We ran r2SCAN meta-GGA on GdBiV5O14(AsO4) (#5) and found that its bulk modulus B_0 is 47 GPa. When the cobalt gallium germanide Co4GaGe3 (#146) is calculated with r2SCAN meta-GGA, the bulk modulus B_0 is 172 GPa. When elemental silicon clathrate VIII is calculated with r2SCAN meta-GGA, the bulk modulus B_0 is 87 GPa. When Si (diamond structure, Fd-3m) is measured, the bulk modulus is 102 GPa (single crystal). We ran r2SCAN meta-GGA on the strontium scandium tungsten antimonide SrSc2W4Sb (#63) and found that its bulk modulus B_0 is 93 GPa. We ran r²SCAN+rVV10 on the chromium zirconium telluride Cr2ZrTe4 (#164) and found that its bulk modulus B_0 is 42 GPa. We ran r2SCAN meta-GGA on ZrTaSi3S (#63) and found that its bulk modulus B_0 is 150 GPa. We ran r2SCAN meta-GGA on Zr7SnO16 (P-1) and found that its bulk modulus B_0 is 191 GPa. When Hf6Ni7Ga16 intermetallic (#225) is calculated with r2SCAN meta-GGA, the bulk modulus B_0 is 144 GPa. We ran r2SCAN meta-GGA on the molybdenum nickel gallium nitride Mo6Ni3GaN2 (#4) and found that its bulk modulus B_0 is 282 GPa. When La3Ge2 (R-3) is calculated with r2SCAN meta-GGA, the bulk modulus B_0 is 52 GPa. When the lithium bismuth telluride LiBi2Te4 (#166) is calculated with r²SCAN+rVV10, the bulk modulus B_0 is 34 GPa. When ScAu2 intermetallic (#139) is calculated with r2SCAN meta-GGA, the bulk modulus B_0 is 132 GPa. We ran r2SCAN meta-GGA on Li2Ca2Mg2Sn2Te7 (#166) and found that its bulk modulus B_0 is 41 GPa. When the sodium zinc sulfide Na2Zn11S12 (#115) is calculated with r2SCAN meta-GGA, the bulk modulus B_0 is 71 GPa. We ran r²SCAN+rVV10 on ZnIn3Al3SnN8 (P1) and found that its bulk modulus B_0 is 169 GPa. We ran r2SCAN meta-GGA on spinel LiRh2O4 and found that its bulk modulus B_0 is 126 GPa.